Simulation summary

compound	case	functional	remark	result
amorphous Ga-Zn-O with Ga:Zn = 1:1	Ga atom (bonded to 4 O; 2.71 Å from the defect) at an O vacancy holding one H (charge -1; as H on metal; the missing O was bonded to 2 Ga and 1 Zn; nearest metals Ga at 1.2 Å, Ga at 1.8 Å, Zn at 2.1 Å, Ga at 3.4 Å and Ga at 3.7 Å)	HSE06 on r²SCAN geometries	such values missed their lab check; a learned potential made the glass; metals trap two of the electrons; the sign means little, as η is near 1	nuclear quadrupole coupling constant C_Q of ⁷¹Ga -24.9 MHz
amorphous SiO2 with 4.1 OH per nm²	band of the N-C stretch of CH3 bonded to N (mixed with the N-C stretch of CH2 bonded to C and N; one mode per cell) at the reacting site after the step O-H* + (O)2Hf(NEtMe)2* → (O)3Hf(NEtMe)* + HNEtMe (earlier: Hf(NEtMe)4 binds at O-H and loses NEtMe as HNEtMe, then the grafted group loses NEtMe as HNEtMe to another O-H), 1.5 nm² cell	rev-vdW-DF2	not checked against measurements; one small patch, and a learned potential made the glass; the product may have lower forms	absolute IR intensity A per cell (E-field perpendicular to the surface) 0.1 km/mol